Within transition-state theory on r²SCAN+rVV10, the etch step (*O)2SiF2 + MeOH(g) → (*O)SiF2(OCH3) + *OH (MeOH breaking the Si-O back bond) on α-quartz SiO2(0001) with 9.7 geminal silanols per nm² (1.44 nm² cell) (remark: this method missed its lab check on barriers; a higher saddle may lie on the way) is found to have a log10(r/s⁻¹) for barrier crossing per vacant site from the gas at 1 Torr and 250 °C of -3.2, a log10(r/s⁻¹) for barrier crossing per vacant site from the gas at 1 Torr and 600 °C of -1.4, a log10 of the rate constant in s⁻¹ for passage from the adsorbed state through the TS at 25 °C of -8.3, a log10 of the rate constant in s⁻¹ for passage from the adsorbed state through the TS at 250 °C of 0.1 and a log10 of the rate constant in s⁻¹ for passage from the adsorbed state through the TS at 600 °C of 4.6. the elementary step Rh(CH3C(O)CHC(CH2)O)(C2H4)2* → Rh(C2H4)2* + CH3C(O)CHC(CH2)O* over the Rh(211) slab was studied in harmonic transition-state theory on rev-vdW-DF2 (remark: this method missed its lab check on barriers), where its log10 of the rate constant of the forward reaction in s⁻¹ at 200 °C equals 4.5, its log10 of the rate constant of the forward reaction in s⁻¹ at 300 °C equals 6.1 and its log10 of the rate constant of the forward reaction in s⁻¹ at 400 °C equals 7.2. the gas-phase reaction Sn(iPr-amd)2 + H2O → Sn(OH)(iPr-amd) + HiPr-amd (iPr-amd: N,N'-diisopropylacetamidinato) was studied in transition-state theory on ωB97M-V (remark: not checked against measurements; the saddle lies below the separated products; the reactants first form a complex; the barrier from the reactants' complex may be much higher), where its common logarithm of the pseudo-unimolecular rate constant in s⁻¹ at 200 °C with the co-reactant at 100 Pa equals 2.1, its common logarithm of the pseudo-unimolecular rate constant in s⁻¹ at 300 °C with the co-reactant at 100 Pa equals 2.0 and its common logarithm of the pseudo-unimolecular rate constant in s⁻¹ at 400 °C with the co-reactant at 100 Pa equals 2.0. Within PW6B95-D3(BJ)//ωB97X-D3(BJ), the reactant complex of the gas-phase oxidative addition RhCl3 + HI → RhHCl3I (singlet) (remark: not checked against measurements; a ground state's spin is unsure) is found to have a ΔH(298 K) relative to separated reactants of -54.0 kJ mol⁻¹. Within HSE06, a regular Al-O bond near the interface of amorphous Al2O3 on amorphous In3GaZn2O8 (0.1 Å into the amorphous In3GaZn2O8 from interface 1, total charge 0, reaction: Al-O + H2 → Al-H + H-O) (remark: one path at one site in one model; not checked against measurements) is found to have an E_IS relative to neutral site + H2(g) of 0.76 eV, a transition-state energy relative to the isolated neutral site and gas-phase H2 of 2.83 eV and a relative energy of the final state (zero: separated neutral site and H2 gas molecule) of 1.87 eV. Within rev-vdW-DF2//r²SCAN+rVV10, the reaction Ni* + SMe2(g) → Ni(SMe2)* at a top Ni atom (originally bonded to 5 Cl) on NiCl2 (10-14) (1.44 nm² cell) (remark: not checked against measurements) is found to have an energy of reaction for ligand uptake of -1.15 eV. an isolated neutral Cr–Zn atom pair (lowest electronic state found, positive if the Zn end is positive) was studied in scalar-relativistic r²SCAN, where its dipole moment at a separation of 2 Å equals -0.51 D, its dipole moment at a separation of 2.2 Å equals -0.55 D and its dipole moment at a separation of 2.4 Å equals -0.53 D. Within r²SCAN+rVV10, a free-standing α-Al2O3(11-20) thin film (corundum, R-3c, 6 cation layers) (indexed on a 4.8 × 4.8 × 13.0 Å cell, in-plane lattice relaxed, with areas as cut, bare) (remark: not checked against measurements) is found to have a layer-resolved ECoN averaged over both slab faces, cation layer 1 from the surface of 4.5, a layer-resolved ECoN averaged over both slab faces, cation layer 2 from the surface of 5.7 and a layer-resolved ECoN averaged over both slab faces, cation layer 3 from the surface of 5.8.